r²SCAN gives a cubic Ca2FN(001) slab [Fd-3m] (9.9 Å film) an E_vac − E_VBM of 2.95 eV.

HSE06 predicts that an orthorhombic CuFrO(100) slab [Cmcm] (15.2 Å film) has an E_vac − E_VBM of 3.04 eV.

HSE03 predicts that a tetragonal As2BaLi2(100) slab [I4/mmm] (11.2 Å film) has an E_vac − E_VBM of 2.73 eV.

N12-SX predicts that a 2D form of monoclinic O3Te [C2/m] (3 layers) has an E_vac − E_VBM of 10.51 eV.

r²SCAN predicts that the (110) surface of zinc-blende AlAs [F-43m] (12.1 Å film) has an E_vac − E_VBM of 5.62 eV. In the lab, AlAs (F-43m) shows an ionisation energy of 6 eV.

HISS gives the (010) surface of K2BaCd2Te4 [C2/m] (9.2 Å film) an E_vac − E_VBM of 4.39 eV.

WC predicts that a trigonal Cd3STe2(11-20) slab [P3m1] (6.6 Å film) has an E_vac − E_VBM of 5.39 eV.

r²SCAN gives a trigonal MgPb2S2Se(11-20) slab [P-3m1] (8.1 Å film) an E_vac − E_VBM of 5.10 eV.